[r²SCAN, against HSE06's band edges] Na2B7C2N4H3 (Pm), Be substitutional on B (Be_{B}): EC − ED = 2.02 eV, acceptor level position above Ev = 0.72 eV, min(ET − EV, EC − ET) for the deepest defect level = 0.72 eV
[r²SCAN, against HSE06's band edges] Al14P8Te9 (P21), V on Al's site: EC − ED = 1.69 eV, acceptor level position above Ev = 1.44 eV, min(ET − EV, EC − ET) for the deepest defect level = 0.46 eV
[r²SCAN, against HSE06's band edges] Zn2Ga2S5 (C2), P substitutional on S (P_{S}): EC − ED = 2.72 eV, acceptor level position above Ev = 1.48 eV, min(ET − EV, EC − ET) for the deepest defect level = 1.48 eV, photon energy at the acceptor emission maximum = 1.27 eV, classical barrier for nonradiative carrier capture = 0.68 eV
[r²SCAN+rVV10, against HSE06's band edges] CuHgAlSe3 (C222_1), H at an interstitial site (H_{i}): EC − ED = 0.28 eV, acceptor level position above Ev = 0.95 eV, min(ET − EV, EC − ET) for the deepest defect level = 0.28 eV, formation energy of interstitial H⁺ with the Fermi level at the valence band maximum = 0.82 eV
[r²SCAN, against HSE06's band edges] Li6Nb2O7 (P-1), H at an interstitial site (H_{i}): EC − ED = 0.67 eV, min(ET − EV, EC − ET) for the deepest defect level = 0.62 eV, acceptor level position above Ev = 0.62 eV
[r²SCAN+rVV10, against HSE06's band edges] CaMgSnTe3 (P3m1), H at an interstitial site (H_{i}): EC − ED = 1.01 eV, acceptor level position above Ev = 0.17 eV, min(ET − EV, EC − ET) for the deepest defect level = 0.17 eV, formation energy of interstitial H⁺ with the Fermi level at the valence band maximum = 1.72 eV
[r²SCAN, against HSE06's band edges] Cu4TiTe4 (P-43m), H at an interstitial site (H_{i}): EC − ED = 1.11 eV, acceptor level position above Ev = 0.56 eV, min(ET − EV, EC − ET) for the deepest defect level = 0.56 eV
[r²SCAN, against HSE06's band edges] Sn2O(SO4) (P-421c), interstitial H: EC − ED = 2.14 eV, min(ET − EV, EC − ET) for the deepest defect level = 2.14 eV, acceptor level position above Ev = 2.45 eV, formation energy of interstitial H⁺ with the Fermi level at the valence band maximum = -0.73 eV
[r²SCAN+rVV10, against HSE06's band edges] CaSc2Se4 (P2/m), H at an interstitial site (H_{i}): EC − ED = 0.24 eV, acceptor level position above Ev = 1.29 eV, min(ET − EV, EC − ET) for the deepest defect level = 0.24 eV, formation energy of interstitial H⁺ with the Fermi level at the valence band maximum = 0.49 eV
[r²SCAN, against HSE06's band edges] LaCu3Se3 (Pnma), interstitial H: EC − ED = 1.18 eV, acceptor level position above Ev = 0.36 eV, min(ET − EV, EC − ET) for the deepest defect level = 0.36 eV, formation energy of interstitial H⁺ with the Fermi level at the valence band maximum = 1.61 eV
[r²SCAN, against HSE06's band edges] SrLaAlTiO6 (R3), Au at an interstitial site (Au_{i}): EC − ED = 1.10 eV, acceptor level position above Ev = 3.51 eV, min(ET − EV, EC − ET) for the deepest defect level = 2.12 eV
[r²SCAN+rVV10, against HSE06's band edges] SrAg2SiS4 (I222), H at an interstitial site (H_{i}): EC − ED = 1.29 eV, acceptor level position above Ev = 0.40 eV, min(ET − EV, EC − ET) for the deepest defect level = 0.40 eV, formation energy of interstitial H⁺ with the Fermi level at the valence band maximum = 1.58 eV
[r²SCAN, against HSE06's band edges] Sr2LaMoO5N (Cmc21), O on N's site: EC − ED = 1.51 eV, acceptor level position above Ev = 3.70 eV, min(ET − EV, EC − ET) for the deepest defect level = 1.51 eV
[r²SCAN, against HSE06's band edges] magnesium telluride (F-43m), H at an interstitial site (H_{i}): EC − ED = 1.79 eV, acceptor level position above Ev = 1.49 eV, min(ET − EV, EC − ET) for the deepest defect level = 1.49 eV, formation energy of interstitial H⁺ with the Fermi level at the valence band maximum = 0.67 eV
[r²SCAN+rVV10, against HSE06's band edges] ordered BeGe0.5Si0.5As2 (Pc), H at an interstitial site (H_{i}): EC − ED = 0.87 eV, acceptor level position above Ev = 0.49 eV, min(ET − EV, EC − ET) for the deepest defect level = 0.49 eV, formation energy of interstitial H⁺ with the Fermi level at the valence band maximum = 1.51 eV
[r²SCAN+rVV10, against HSE06's band edges] CsCuPd3Se4 (P3m1), interstitial H: EC − ED = 0.67 eV, acceptor level position above Ev = 0.77 eV, min(ET − EV, EC − ET) for the deepest defect level = 0.67 eV, formation energy of interstitial H⁺ with the Fermi level at the valence band maximum = 0.81 eV